Computed values

Bi1 Cu1 Li2 S4 [Pc] / HSE06 / computed direct band gap 0.911 eV